Computed values

crystal	space group	system	theory	remark	result
β-Si$_{3}$N$_{4}$	#176	silicon-site platinum, most stable configuration of each charge state	r2SCAN meta-GGA	the supercell may bias an open shell's anisotropy; not checked against measurements	slope of the formation energy with tensile biaxial strain in the (001) plane (charge -1, Fermi level at the valence band top) -184 meV/%; slope of the formation energy with tensile strain under uniaxial stress along [100] (charge -1, Fermi level at the valence band top, minimum over orientations) -213 meV/%; slope of the formation energy with tensile strain under uniaxial stress along [100] (charge -1, Fermi level at the valence band top, maximum over orientations) 35 meV/%
α-Al$_{2}$O$_{3}$	#167	aluminum-site mercury, most stable configuration of each charge state	HSE06 hybrid DFT	the supercell may bias an open shell's anisotropy; not checked against measurements	slope of the formation energy with tensile biaxial strain in the (001) plane (charge +1, Fermi level at the valence band top) -235 meV/%; slope of the formation energy with tensile strain under uniaxial stress along [100] (charge +1, Fermi level at the valence band top) -82 meV/%
baddeleyite-type HfO$_{2}$	-	copper interstitial complexed with oxygen-site nitrogen, most stable configuration of each charge state	HSE06 hybrid DFT	the supercell may bias an open shell's anisotropy; not checked against measurements	slope of the formation energy with tensile biaxial strain in the (001) plane (charge +1, Fermi level at the valence band top) -162 meV/%; slope of the formation energy with tensile strain under uniaxial stress along [100] (charge +1, Fermi level at the valence band top) -72 meV/%
InGaZnO$_{4}$	#10	gallium-site silicon complexed with zinc-site lithium, cations ordered, energetically most favourable configuration at each charge	DD-r²SCAN	the supercell may bias an open shell's anisotropy; not checked against measurements	slope of the formation energy with tensile biaxial strain in the (001) plane (charge +1, Fermi level at the valence band top) 206 meV/%; slope of the formation energy with tensile strain under uniaxial stress along [100] (charge +1, Fermi level at the valence band top) 25 meV/%
bixbyite In$_{2}$O$_{3}$	#206	oxygen-site nitrogen, most stable configuration of each charge state	HSE06 hybrid DFT	the supercell may bias an open shell's anisotropy; not checked against measurements	slope of the formation energy with tensile biaxial strain in the (001) plane (charge 0, minimum over orientations) -47 meV/%; slope of the formation energy with tensile biaxial strain in the (001) plane (charge 0, maximum over orientations) -7 meV/%; slope of the formation energy with tensile strain under uniaxial stress along [110] (charge 0, minimum over orientations) -32 meV/%; slope of the formation energy with tensile strain under uniaxial stress along [110] (charge 0, maximum over orientations) 2 meV/%
beta-Ga2O3	C2/m	Ca on Ga's site, in its lowest form at each charge	HSEsol	the supercell may bias an open shell's anisotropy; not checked against measurements	slope of the formation energy with tensile biaxial strain in the (001) plane (charge +1, Fermi level at the valence band top) -275 meV/%; slope of the formation energy with tensile strain under uniaxial stress along [100] (charge +1, Fermi level at the valence band top) -71 meV/%
MgO	Fm-3m	Au on Mg's site, in its lowest form at each charge	DD-r²SCAN	the supercell may bias an open shell's anisotropy; not checked against measurements	slope of the formation energy with tensile biaxial strain in the (001) plane (charge 0, minimum over orientations) -217 meV/%; slope of the formation energy with tensile biaxial strain in the (001) plane (charge 0, maximum over orientations) -43 meV/%; slope of the formation energy with tensile strain under uniaxial stress along [110] (charge 0, minimum over orientations) -102 meV/%; slope of the formation energy with tensile strain under uniaxial stress along [110] (charge 0, maximum over orientations) -20 meV/%
HfZrO$_{4}$	#7	hafnium-site magnesium, ordered alloy, lowest-energy configuration for each charge state	HSE06 hybrid DFT	the supercell may bias an open shell's anisotropy; not checked against measurements	slope of the formation energy with tensile biaxial strain in the (001) plane (charge -1, Fermi level at the valence band top) 20 meV/%; slope of the formation energy with tensile strain under uniaxial stress along [100] (charge -1, Fermi level at the valence band top) 32 meV/%